First-principles data

formula & symmetry & system & theory & result \\
\hline
C1 Hf1 N3 Zr3 & #160 & +1.5% uniaxial strain along [1-100], other dimensions held & r²SCAN & average nearest-neighbor distance 2.282 Å; shortest C nearest-neighbour distance 2.297 Å; largest C–ligand distance in the first coordination shell 2.321 Å \\
LiNbO3 & P4mm & +2.25% shear strain between [001] and [110] & PBEsol & average nearest-neighbor distance 1.920 Å; shortest O nearest-neighbour distance 1.792 Å; largest O–ligand distance in the first coordination shell 2.098 Å \\
Zr3Se4Te2 & - & sheet & rev-vdW-DF2 & average nearest-neighbor distance 2.740 Å; thickness excluding van der Waals radii 16.16 Å; lattice parameter along the a axis 3.823 Å; mean Zr-site bond distance (CN = 6) 2.766 Å \\
Ge1 Si1 Sn2 & #115 & +1% biaxial strain in the (001) plane, other dimensions held & PBEsol & average nearest-neighbor distance 2.631 Å; shortest Sn nearest-neighbour distance 2.624 Å; largest Sn–ligand distance in the first coordination shell 2.654 Å \\
Ba1 Ca1 O6 Ti2 & #63 & on the lattice of SrCaTi2O6 & PBEsol & average nearest-neighbor distance 2.058 Å; mean Ba-site bond distance (CN = 10) 2.705 Å \\
Ba2 Br3 Hf2 P3 & #187 & on the lattice of Ba2Hf2P3Cl3 & PBEsol & average nearest-neighbor distance 2.751 Å; mean Br-site bond distance (CN = 2) 2.700 Å \\
Ir1 Si4 V2 Zr1 & #6 & on the lattice of ZrTa2IrSi4 & PBEsol & average nearest-neighbor distance 2.513 Å; average V-site bond length (first coordination sphere) 2.871 Å \\
SC16 GaAs & #205 & - & PBEsol & average nearest-neighbor distance 2.428 Å; lattice parameter along the a axis 6.930 Å; mean Ga-site bond distance (CN = 4) 2.480 Å \\
Bi1 Sb3 Te6 & - & 2D sheet, +3% biaxial strain in its plane & PBEsol & average nearest-neighbor distance 3.033 Å; thickness excluding van der Waals radii 7.181 Å; shortest Te nearest-neighbour distance 2.961 Å; largest Te–ligand distance in the first coordination shell 3.218 Å \\
As1 Ga5 P4 & #119 & on the lattice of In5P4As & PBE & average nearest-neighbor distance 2.593 Å; mean Ga-site bond distance (CN = 4) 2.600 Å \\
Re2 S3 Se1 & - & 2D sheet & PBEsol & average nearest-neighbor distance 2.403 Å; thickness excluding van der Waals radii 3.411 Å; lattice parameter along the a axis 3.028 Å; b 5.707 Å; mean Re-site bond distance (CN = 6) 2.433 Å \\
CdGe2HfO5 & P3m1 & on the lattice of ZnGe2HfO5 & rVV10 & average nearest-neighbor distance 2.101 Å; mean Cd-site bond distance (CN = 3) 2.089 Å \\
Ir4GeSi3 & Pm & on the lattice of Pt4GeSi3 & PBEsol & average nearest-neighbor distance 2.431 Å; mean Ir-site bond distance (CN = 10) 2.698 Å \\
Al1 Ga1 In1 N3 & #9 & +1.6% uniaxial strain along [010], other dimensions held & PBE & average nearest-neighbor distance 1.972 Å; shortest Ga nearest-neighbour distance 1.984 Å; largest Ga–ligand distance in the first coordination shell 1.991 Å \\
Hf1 N2 Ti1 & #59 & on the lattice of HfZrN2 & PBE & average nearest-neighbor distance 2.277 Å; mean Ti-site bond distance (CN = 6) 2.271 Å \\
Sb2Se2Te & R3m & on the lattice of Ga2Se2Te & PBE+D3(BJ) & average nearest-neighbor distance 2.804 Å; mean Sb-site bond distance (CN = 6) 2.827 Å \\
Sb1 Sc1 Se1 Te2 & - & 2D sheet, +2% biaxial strain in its plane & r²SCAN & average nearest-neighbor distance 2.881 Å; thickness excluding van der Waals radii 6.815 Å; shortest Sb nearest-neighbour distance 2.814 Å; largest Sb–ligand distance in the first coordination shell 2.814 Å \\
Li1 Mn1 O2 & #59 & +1.5% biaxial strain in the (010) plane, other dimensions held & r²SCAN & average nearest-neighbor distance 1.965 Å; shortest O nearest-neighbour distance 1.914 Å; largest O–ligand distance in the first coordination shell 2.288 Å \\
Ba1 I1 Lu1 O2 & #63 & on the lattice of BaBiO2I & PBEsol & average nearest-neighbor distance 2.528 Å; mean Lu-site bond distance (CN = 4) 2.136 Å \\
Cd2 S2 Se1 Sn1 & #156 & on the lattice of Cd2ZnS2Se & PBE & average nearest-neighbor distance 2.492 Å; mean Sn-site bond distance (CN = 4) 2.657 Å \\
Ga1 N4 Sc1 Y2 & #166 & on the lattice of Y2ScInN4 & PBEsol & average nearest-neighbor distance 2.327 Å; mean Ga-site bond distance (CN = 6) 2.276 Å \\
Pt1 Si2 Ti1 & #6 & +3% uniaxial strain along [100], other dimensions held & PBEsol & average nearest-neighbor distance 2.506 Å; shortest Ti nearest-neighbour distance 2.547 Å; largest Ti–ligand distance in the first coordination shell 3.116 Å \\
Br2 Ti1 & - & 2D sheet & r²SCAN & average nearest-neighbor distance 2.599 Å; thickness excluding van der Waals radii 3.789 Å; lattice parameter along the a axis 3.428 Å; b 6.202 Å; mean Ti-site bond distance (CN = 10) 2.857 Å \\
As1 In3 Sb2 & #156 & +0.75% shear strain between [0001] and [11-20] & PBE & average nearest-neighbor distance 2.772 Å; shortest As nearest-neighbour distance 2.680 Å; largest As–ligand distance in the first coordination shell 2.767 Å \\